Task: estimate the PBE0-D3(BJ)/SMD//B3LYP-D4 result for the aqueous cleavage of the Sn-O bond of Sn(OH)3-OGa(OH)2(H2O) (a cluster model of an oxide of In, Ga, Zn or Sn, such as IGZO or ITO) by HF with H3O⁺ (route starting with metal binding of the new group, in 1 M pre-associated etchant with 3 extra explicit solvent waters) (remark: this method missed its lab check; the change with temperature is unreliable; the metal has fewer neighbors than in many solids, so may react far more easily than its film; the metal may hold too few waters; ωB97M-V's barriers on metals are below measured ones; forms with a further bridge, which can be much lower, were left out).
Answer: log10 of the Eyring rate per bond in s⁻¹ (80 °C, 1 mol/L of preassociated etchant) 4.9

Q: What does DFT-r2SCAN give for a nitrogen substitutional on phosphorus paired with an oxygen substitutional on phosphorus in ZB InP (charge state -1) (remark: such values missed their lab check, which had only other elements; one k-point can split like atoms by about 0.3 eV)?
A: The initial-state In 3d binding-energy shift from the perfect crystal (one atom 4.2 Å from the defect's centre, the higher in value of 2 sorts there) is -0.03 eV, the initial-state In 3d binding-energy shift from the perfect crystal (mean over 2 atoms 4.4 Å from the defect's centre, the lower in value of 2 sorts there) is -0.32 eV, the initial-state In 3d binding-energy shift from the perfect crystal (one atom 4.4 Å from the defect's centre, the higher in value of 2 sorts there) is -0.19 eV, the initial-state P 2p binding-energy shift from the perfect crystal (mean over 2 atoms 5.2 Å from the defect's centre) is -0.21 eV, the initial-state P 2p binding-energy shift from the perfect crystal (mean over 2 atoms 5.3 Å from the defect's centre) is -0.15 eV and the initial-state In 3d binding-energy shift from the perfect crystal (mean over 2 atoms 5.5 Å from the defect's centre) is -0.28 eV.

Q: What does r²SCAN-D4/SMD//B3LYP-D4 give for H<sub>3</sub>PO<sub>4</sub>-mediated Si–N bond cleavage in the Si(OH)<sub>3</sub>-NHSiH<sub>3</sub> cluster model of SiN_x in water (extra explicit waters: 2, etchant: 1 M, mechanism: associative) (remark: this method missed its lab check)?
A: The Gibbs energy of the reactant complex relative to the separated reactants (25 °C) is 10.8 kJ/mol, the Gibbs energy of the first transition state relative to the separated reactants (Si-O forms, 25 °C) is 30.4 kJ/mol, the Gibbs energy of the intermediate relative to the separated reactants (adduct, 25 °C) is -1.8 kJ/mol, the Gibbs energy of the second transition state relative to the separated reactants (Si-N breaks, 25 °C) is 12.5 kJ/mol and the Gibbs energy of the product complex relative to the separated reactants (25 °C) is -45.2 kJ/mol.

Q: What does B3LYP-D4/C-PCM give for the first transition state in the aqueous cleavage of the Si-Si bond of SiF3-SiH2BH3⁻ (a cluster model of boron-doped silicon) by water (3 further explicit waters, in pure water, associative path; at this point: Si-O forms and 2 H transfers)?
A: The Si-Si distance (bond to the leaving group) is 2.351 Å, the magnitude of the imaginary frequency is 584 cm-1, the Si-O distance (forming bond) is 1.803 Å and the angle between the forming bond and the bond to the leaving group is 95 degrees.

Q: What does HSE06 on r²SCAN geometries give for a Ga atom (bonded to 5 O; 3.57 Å from the defect) at an O vacancy (charge +2; the missing O was bonded to 2 Ga and 1 Zn; nearest metals Zn at 1.9 Å, Ga at 1.9 Å, Ga at 3.0 Å, Zn at 3.3 Å and Ga at 3.5 Å) in a-Ga-Zn-O (cation ratio Ga:Zn = 2:1) (remark: such values missed their lab check; a learned potential made the glass)?
A: The quadrupole coupling C_Q of ⁷¹Ga is 16.5 MHz.

Q: What does DFT-r2SCAN give for Au at the coincidence interface of Mo(110) with TiN(001) (one solute atom per 0.84 nm², matched at 12:10 surface cells, rotated by 26.2°, TiN strained by -1.9% and -4.1%) (remark: not checked against measurements; an idealized interface, with no sites tried inside the TiN; the fracture surfaces are metastable)?
A: The free-surface segregation energy from a substitutional site in bulk Mo (negative if bound) (solute on the TiN fracture surface) is -0.49 eV.

Q: What does DFT-r2SCAN give for a nitrogen substitutional on oxygen paired with a scandium substitutional on zirconium in monoclinic O<sub>2</sub>Zr (No. 14) (most stable geometry for each charge state) (remark: the pair may not be bound; not checked against measurements)?
A: The lowest principal value of the elastic dipole (positive if it expands the crystal) (charge -2, Fermi level at the valence band top) is 0.5 eV, the middle principal value of the elastic dipole (positive if it expands the crystal) (charge -2, Fermi level at the valence band top) is 1.5 eV and the highest principal value of the elastic dipole (positive if it expands the crystal) (charge -2, Fermi level at the valence band top) is 10.0 eV.

Q: What does DD-r²SCAN give for a lanthanum substitutional on calcium paired with a lanthanum substitutional on calcium in fluorite CaF<sub>2</sub> (most stable geometry for each charge state) (remark: the pair may not be bound; not checked against measurements)?
A: The transition level above valence band (+2/+1) is 9.98 eV, the pressure coefficient of the transition level's height above the valence band (+2/+1) is -14 meV/GPa and the pressure coefficient of the transition level's depth below the conduction band (+2/+1) is 84 meV/GPa.